Tl3Bi3NpS8 (R-3m) | r2SCAN+rVV10 | number of electrons in occupied 6s states per Tl atom 1.9 | barycentre of the filled part of the Tl 6s band referenced to the valence band edge E_v -4.31 eV | number of electrons in occupied 6p states per Tl atom 0.9 | number of electrons in occupied 6s states per Bi atom 2.0 | barycentre of the filled part of the Bi 6s band referenced to the valence band edge E_v -10.02 eV | number of electrons in occupied 6p states per Bi atom 2.1
Ca2Ni4AsP3 (P-4m2) | r2SCAN | number of electrons in occupied 3d states per Ni atom 8.9 | DOS-weighted average of E − E_F over occupied Ni 3d states -2.28 eV | number of electrons in occupied 4s states per As atom 1.7 | DOS-weighted average of E − E_F over occupied As 4s states -11.83 eV | number of electrons in occupied 4p states per As atom 3.8 | DOS-weighted average of E − E_F over occupied As 4p states -4.59 eV
Li2PbZrF8 (I-4) | r2SCAN | number of electrons in occupied 6s states per Pb atom 1.9 | barycentre of the filled part of the Pb 6s band referenced to the valence band edge E_v -3.83 eV | number of electrons in occupied 6p states per Pb atom 0.6 | barycentre of the filled part of the Pb 6p band referenced to the valence band edge E_v -3.54 eV | number of electrons in occupied 4d states per Zr atom 1.4 | barycentre of the filled part of the Zr 4d band referenced to the valence band edge E_v -4.08 eV
TiTaMoRu (F-43m) | r2SCAN | number of electrons in occupied 3d states per Ti atom 2.8 | DOS-weighted average of E − E_F over occupied Ti 3d states -1.82 eV | number of electrons in occupied 5d states per Ta atom 3.9 | DOS-weighted average of E − E_F over occupied Ta 5d states -2.46 eV | number of electrons in occupied 4d states per Mo atom 5.5 | DOS-weighted average of E − E_F over occupied Mo 4d states -1.85 eV